* indium zinc oxide (amorphous, 1 In per 3 Zn), O atom (bonded to 4 Zn; 3.18 Å from the defect) at an O vacancy (charge +2; the missing O was bonded to 1 In and 2 Zn; nearest metals Zn at 2.2 Å, In at 2.2 Å, Zn at 2.2 Å, Zn at 2.5 Å and Zn at 2.8 Å): r²SCAN (remark: not checked against measurements; a learned potential made the glass; without the cell's charged background, about 0.2 eV higher per unit of positive charge; with the core hole its sign may differ) initial-state O 1s core-level binding energy shift relative to the O average in the defect-free film 0.01 eV, change in the atom's initial-state O 1s binding energy on introducing the defect 0.04 eV
* amorphous In-Ga-Zn oxide (In:Ga:Zn = 1:2:1), O atom (bonded to 2 Ga and 1 Zn; 3.19 Å from the defect) at an O vacancy (charge +2; the missing O was bonded to 1 In, 1 Ga and 1 Zn; nearest metals Zn at 2.5 Å, In at 2.8 Å, Ga at 2.9 Å, Ga at 3.2 Å and Zn at 3.3 Å): r²SCAN (remark: not checked against measurements; a learned potential made the glass; without the cell's charged background, about 0.2 eV higher per unit of positive charge; with the core hole its sign may differ) initial-state O 1s core-level binding energy shift relative to the O average in the defect-free film 0.06 eV, change in the atom's initial-state O 1s binding energy on introducing the defect 0.17 eV
* amorphous In-Ga oxide (In:Ga = 2:1), O atom (bonded to 2 In and 1 Ga; to 3 In and 1 Ga without the defect; 2.61 Å from the defect) at interstitial H (charge -1; as a hydroxyl; nearest metals Ga at 2.4 Å, In at 2.5 Å, In at 2.7 Å, In at 2.7 Å and In at 2.8 Å): r²SCAN (remark: not checked against measurements; a learned potential made the glass; metals trap two of the electrons, and in HSE06 such forms are almost never as stable as charge +1; without the cell's charged background, about 0.2 eV higher per unit of positive charge; with the core hole its sign may differ) initial-state O 1s core-level binding energy shift relative to the O average in the defect-free film -0.06 eV, change in the atom's initial-state O 1s binding energy on introducing the defect -0.18 eV
* amorphous In-Zn oxide (In:Zn = 2:1), O atom (bonded to 2 In and 1 Zn; 1.67 Å from the defect) at interstitial H (charge -1; as a hydroxyl; nearest metals Zn at 2.5 Å, Zn at 2.6 Å, In at 2.7 Å, In at 2.8 Å and In at 2.9 Å): r²SCAN (remark: not checked against measurements; a learned potential made the glass; metals trap two of the electrons, and in HSE06 such forms are almost never as stable as charge +1; includes a lasting rearrangement of the glass; without the cell's charged background, about 0.2 eV higher per unit of positive charge; with the core hole its sign may differ) initial-state O 1s core-level binding energy shift relative to the O average in the defect-free film 0.13 eV, change in the atom's initial-state O 1s binding energy on introducing the defect 0.35 eV
* a-In–Ga–Zn–O with cation ratio In:Ga:Zn = 1:3:6, O atom (neighbours Zn at 1.95 Å (which has 4 O), Zn at 1.97 Å (4 O), In at 2.14 Å (5 O), In at 2.28 Å (4 O); 3.15 Å from the defect) at an O vacancy (charge 0; the missing O was bonded to 3 In and 1 Zn; nearest metals In at 2.0 Å, Zn at 2.4 Å, In at 2.5 Å, In at 2.5 Å and In at 3.0 Å): r²SCAN (remark: not checked against measurements; a learned potential made the glass; it may ionize in a larger cell; with the core hole its sign may differ) initial-state O 1s core-level binding energy shift relative to the O average in the defect-free film 0.03 eV, change in the atom's initial-state O 1s binding energy on introducing the defect -0.41 eV
* gallium zinc oxide (amorphous, 1 Ga per 5 Zn), O atom (bonded to 4 Zn; 3.55 Å from the defect) at an O vacancy (charge 0; the missing O was bonded to 2 Ga and 1 Zn; nearest metals Ga at 1.6 Å, Ga at 1.8 Å, Zn at 2.5 Å, Zn at 3.0 Å and Zn at 3.4 Å): r²SCAN (remark: not checked against measurements; a learned potential made the glass; with the core hole its sign may differ) initial-state O 1s core-level binding energy shift relative to the O average in the defect-free film -0.25 eV, change in the atom's initial-state O 1s binding energy on introducing the defect 0.24 eV
* a-In–Ga–Zn–O with cation ratio In:Ga:Zn = 2:1:3, O atom (bonded to 1 In and 3 Zn; 2.60 Å from the defect) at two interstitial H from a split H2 (charge 0; as one H on metal and a hydroxyl; the metals nearest to either H are Zn at 1.7 Å, Zn at 1.8 Å, Zn at 2.2 Å, In at 2.6 Å and In at 2.8 Å): r²SCAN (remark: not checked against measurements; a learned potential made the glass; with the core hole its sign may differ) initial-state O 1s core-level binding energy shift relative to the O average in the defect-free film 0.20 eV, change in the atom's initial-state O 1s binding energy on introducing the defect 0.10 eV
* indium zinc oxide (amorphous, 5 In per 1 Zn), O atom (neighbours In at 2.12 Å (which has 5 O), In at 2.23 Å (6 O), In at 2.40 Å (6 O), In at 2.43 Å (6 O); 1.73 Å from the defect) at an O vacancy with one H 4.1 Å away (charge +1; as H on metal; the missing O was bonded to 4 In; the metals nearest to the vacant site are In at 2.2 Å, In at 2.3 Å, In at 2.5 Å, In at 2.7 Å and Zn at 2.9 Å): r²SCAN (remark: not checked against measurements; a learned potential made the glass; without the cell's charged background, about 0.2 eV higher per unit of positive charge; with the core hole its sign may differ) initial-state O 1s core-level binding energy shift relative to the O average in the defect-free film 0.37 eV, change in the atom's initial-state O 1s binding energy on introducing the defect 0.51 eV
* a-In–Ga–Zn–O with cation ratio In:Ga:Zn = 2:3:1, O atom (bonded to 1 In and 2 Ga; 2.98 Å from the defect) at interstitial H (charge -1; as H on metal; nearest metals Ga at 1.7 Å, In at 1.9 Å, Ga at 2.8 Å, Ga at 3.0 Å and Ga at 3.0 Å): r²SCAN (remark: not checked against measurements; a learned potential made the glass; usually not the lowest form at this charge; without the cell's charged background, about 0.2 eV higher per unit of positive charge; with the core hole its sign may differ) initial-state O 1s core-level binding energy shift relative to the O average in the defect-free film 0.00 eV, change in the atom's initial-state O 1s binding energy on introducing the defect 0.10 eV
* a-In–Ga–Zn–O with cation ratio In:Ga:Zn = 4:1:1, O atom (bonded to 3 In and 1 Zn; 3.55 Å from the defect) at an O vacancy (charge +2; the missing O was bonded to 2 In and 1 Ga; nearest metals In at 2.0 Å, Ga at 2.1 Å, In at 2.7 Å, Zn at 3.1 Å and Ga at 3.1 Å): r²SCAN (remark: not checked against measurements; a learned potential made the glass; without the cell's charged background, about 0.2 eV higher per unit of positive charge; with the core hole its sign may differ) initial-state O 1s core-level binding energy shift relative to the O average in the defect-free film 0.88 eV, change in the atom's initial-state O 1s binding energy on introducing the defect -0.06 eV
* amorphous In-Ga-Zn oxide (In:Ga:Zn = 3:2:1), O atom (bonded to 2 In and 1 Ga; 3.70 Å from the defect) at interstitial H (charge -1; as a hydroxyl; nearest metals Ga at 2.5 Å, In at 2.6 Å, Zn at 2.6 Å, Zn at 3.0 Å and In at 3.1 Å): r²SCAN (remark: not checked against measurements; a learned potential made the glass; it may ionize in a larger cell; metals trap two of the electrons, and in HSE06 such forms are almost never as stable as charge +1; includes a lasting rearrangement of the glass; without the cell's charged background, about 0.2 eV higher per unit of positive charge; with the core hole its sign may differ) initial-state O 1s core-level binding energy shift relative to the O average in the defect-free film 0.11 eV, change in the atom's initial-state O 1s binding energy on introducing the defect 0.03 eV
* amorphous In-Zn oxide (In:Zn = 1:2), O atom (bonded to 1 In and 3 Zn; 3.84 Å from the defect) at interstitial H (charge -1; as a hydroxyl; nearest metals Zn at 2.4 Å, In at 2.5 Å, Zn at 2.6 Å, In at 2.7 Å and Zn at 2.7 Å): r²SCAN (remark: not checked against measurements; a learned potential made the glass; it may ionize in a larger cell; metals trap two of the electrons, and in HSE06 such forms are almost never as stable as charge +1; without the cell's charged background, about 0.2 eV higher per unit of positive charge; with the core hole its sign may differ) initial-state O 1s core-level binding energy shift relative to the O average in the defect-free film 0.18 eV, change in the atom's initial-state O 1s binding energy on introducing the defect 0.01 eV